Simulation summary

When a Cl atom (in Cl4Si2; bonded to Si; one of 4 alike) of reacted Si2Cl6 (split into Cl4Si2 (on O) and 2 × Cl (on Mo)) on Mo(110)-(2×1) with 0.5 ML of O in threefold hollow sites (0.89 nm⁻² coverage) is calculated with r2SCAN+rVV10 (remark: other products may be lower), the length of the Cl–Si bond is 2.04 angstrom and the height h above the top non-H atom of the adsorbate-free slab is 2.3 angstrom.
When a Cl atom (bonded to Si; accepting 2 H bonds from O) of intact adsorbed SiH2Cl2 on amorphous Al₂O₃ with 7.2 OH groups/nm² (0.90 nm⁻² coverage) is calculated with r2SCAN+rVV10 (remark: one small patch, and a learned potential made the glass; the surface is metastable, as it has a lower form; a bond of the surface opens), the length of the Cl–Si bond is 2.31 angstrom, the length of the shortest hydrogen bond accepted from O (H to acceptor) is 2.15 angstrom and the height h above the top non-H atom of the adsorbate-free slab is 0.3 angstrom.
We ran r2SCAN+rVV10 on a Cl atom (in Cl3Si; bonded to Si, and to Si of the surface) of reacted SiCl4 (split into Cl3Si (on N and Si) and Cl (on Si)) on bare β-Si3N4(0001) (coverage 0.67 per nm²) (remark: the surface is metastable, as it has a lower form; other products may be lower) and found that its length of the Cl–Si bond is 2.15 angstrom, its adsorbate–surface Cl–Si bond length is 2.31 angstrom and its height h above the top non-H atom of the adsorbate-free slab is 1.7 angstrom.
When the (Clᵢ–Se_Si) defect complex in Si (silicon) (Cs-symmetric defect, net charge +1) is calculated with RPBE at r2SCAN's lattice, the defect bond length d_Cl-Si from a single-k-point calculation in the 64-site supercell is 2.087 angstrom.
When a Cl atom (in Cl3Si; bonded to Si; one of 3 alike) of reacted SiCl4 (split into Cl3Si (on O) and Cl (on Zn)) on hydroxylated w-ZnO(0001) with a bridging OH coverage of 5.6 nm⁻² (0.92 nm⁻² coverage) is calculated with r2SCAN+rVV10 (remark: the slab has an unscreened polarization field; other products may be lower), the length of the Cl–Si bond is 2.06 angstrom and the height h above the top non-H atom of the adsorbate-free slab is 2.4 angstrom.
We ran r2SCAN+rVV10 on a Cl atom (bonded to Si of the surface) of reacted SiMe3Cl (split into C3H9Si (on Ge) and Cl (on Si)) on adsorbate-free (100) surface of Si₀.₅Ge₀.₅ with p(2×2)-ordered tilted dimers (0.82 nm⁻² coverage) (remark: one random arrangement of the alloy; other products may be lower) and found that its adsorbate–surface Cl–Si bond length is 2.10 angstrom and its height h above the top non-H atom of the adsorbate-free slab is 1.5 angstrom.
We ran r2SCAN+rVV10 on a Cl atom (in Cl2Si; bonded to Si) of reacted SiHCl3 (split into Cl2Si (on Ru), H (on Ru) and Cl (on Ru)) on bare Ru(0001) (coverage 0.99 per nm²) (remark: other products may be lower) and found that its length of the Cl–Si bond is 2.06 angstrom and its height h above the top non-H atom of the adsorbate-free slab is 3.7 angstrom.
We ran r2SCAN+rVV10 on a Cl atom (bonded to Si of the surface) of reacted HfCl4 (split into Cl3Hf (on O) and Cl (on Si)) on amorphous SiO2 with 4.1 Si-CH3 per nm² (coverage 0.69 per nm²) (remark: one small patch, and a learned potential made the glass; other products may be lower) and found that its adsorbate–surface Cl–Si bond length is 2.05 angstrom and its height h above the top non-H atom of the adsorbate-free slab is -0.4 angstrom.
When a Cl atom (bonded to Si, and to Hf of the surface) of intact adsorbed SiMe3Cl on hydroxylated monoclinic HfO₂ (-111) facet with 2.3 terminal OH and 2.3 μ-OH groups per nm² (0.76 nm⁻² coverage) is calculated with r2SCAN+rVV10 (remark: at best metastable, as a reacted form is lower), the length of the Cl–Si bond is 2.14 angstrom, the adsorbate–surface Cl–Hf bond length is 2.85 angstrom and the height h above the top non-H atom of the adsorbate-free slab is 1.2 angstrom.
We ran r2SCAN+rVV10 on a Cl atom (bonded to Si of the surface) of reacted SiCl2 (split into ClSi (on Ni and Si) and Cl (on Si)) on bare NiSi (010) substrate (Pnma axes, b < a, c) (0.89 nm⁻² coverage) (remark: the thin slab distorts; the surface is metastable, as it has a lower form; other products may be lower) and found that its adsorbate–surface Cl–Si bond length is 2.09 angstrom and its height h above the top non-H atom of the adsorbate-free slab is 2.0 angstrom.
We ran r2SCAN+rVV10 on a Cl atom (in Cl2Si; bonded to Si; one of 2 alike) of reacted SiCl4 (split into Cl2Si (on Co) and 2 × Cl (on Co)) on bare (0001)-oriented cobalt surface (1.19 nm⁻² coverage) (remark: other products may be lower) and found that its length of the Cl–Si bond is 2.06 angstrom and its height h above the top non-H atom of the adsorbate-free slab is 3.3 angstrom.
When a Cl atom (bonded to Si; one of 2 alike) of intact adsorbed SiCl4 on hydroxylated MgO(111) (13.1 bridging OH/nm²) (1.09 nm⁻² coverage) is calculated with r2SCAN+rVV10 (remark: a bond of the surface opens), the length of the Cl–Si bond is 2.10 angstrom and the height h above the top non-H atom of the adsorbate-free slab is 3.5 angstrom.
We ran r2SCAN+rVV10 on a Cl atom (in Cl2Si; bonded to Si) of reacted SiHCl3 (split into Cl2Si (on Ir and O), H (on O) and Cl (on Ir)) on Ir(111), with a quarter layer of O in fcc hollows (2×2) (coverage 0.98 per nm²) (remark: other products may be lower) and found that its length of the Cl–Si bond is 2.04 angstrom and its height h above the top non-H atom of the adsorbate-free slab is 2.6 angstrom.
When a Cl atom (in ClH2Si; bonded to Si, and to Ga of the surface) of reacted SiH2Cl2 (split into ClH2Si (on Ga and N) and Cl (on Ga)) on bare GaN(10-10) (coverage 1.01 per nm²) is calculated with r2SCAN+rVV10 (remark: other products may be lower), the length of the Cl–Si bond is 2.21 angstrom, the adsorbate–surface Cl–Ga bond length is 2.39 angstrom and the height h above the top non-H atom of the adsorbate-free slab is 2.1 angstrom.
When a Cl atom (bonded to Si, and to Ti of the surface; one of 2 alike) of intact adsorbed SiH2Cl2 on clean (100)-oriented TiN surface (0.86 nm⁻² coverage) is calculated with r2SCAN+rVV10 (remark: at best metastable, as a reacted form is lower), the length of the Cl–Si bond is 2.22 angstrom, the adsorbate–surface Cl–Ti bond length is 2.64 angstrom and the height h above the top non-H atom of the adsorbate-free slab is 2.5 angstrom.
We ran r2SCAN+rVV10 on a Cl atom (bonded to Si, and to Zr of the surface) of intact adsorbed SiMe3Cl on pristine monoclinic ZrO₂(-111) (0.75 nm⁻² coverage) (remark: at best metastable, as a reacted form is lower) and found that its length of the Cl–Si bond is 2.13 angstrom, its adsorbate–surface Cl–Zr bond length is 2.99 angstrom and its height h above the top non-H atom of the adsorbate-free slab is 1.5 angstrom.